DFT results

According to SevenNet-l3i5 (machine-learned potential), Ba₄Sr₂AlGaO₂ (I4/mmm, #139) (remark: doubtful: the cell and its end members may not have kept one structure) has an alloy formation enthalpy from the P4/mmm parent compounds Ba₂SrAlO and Ba₂SrGaO of -1.525 meV/atom.